monoclinic La4As2SbBi in P2/m (-2.4% axial strain in the [100] direction) was studied in HSE, where its density of states within about 0.2 eV of the Fermi energy equals 0.073 states/eV per atom.
tetragonal Ta5Se4 (tantalum selenide) in I4/m was studied in AM05, where its density of states within about 0.2 eV of the Fermi energy equals 0.508 states/eV per atom.
Within OFR2, TlGeTe3 in P21/m (remark: doubtful: the cell's symmetry or starting geometry may have kept it from a lower structure) is found to have a density of states within about 0.2 eV of the Fermi energy of 0.383 states/eV per atom.
rhombohedral Ta2ZnC (tantalum zinc carbide) in R-3m (in the Mo2ZnC lattice) was studied in GGA-PBEsol, where its density of states within about 0.2 eV of the Fermi energy equals 0.275 states/eV per atom, its average vF equals 3.821 10⁵ m/s, its VRH shear modulus G equals 119.2 GPa, its modulus of elasticity (Hill average) equals 311.7 GPa, its elastic constant C11 equals 472.3 GPa and its elastic constant C12 equals 196.6 GPa.